MACE-MPA-0 (machine-learned potential) run on orthorhombic ZnInAlO4 (Imma) finished: enthalpy of formation = -2.15 eV/atom
PBEsol run on EuNbO3 (Pm-3m) finished: enthalpy of formation = -2.92 eV/atom